crystal & symmetry & theory & formation energy from the elements [eV per atom] \\
\hline
Cr4Zn2CAs & P-3m1 & PBEsol & 0.12 \\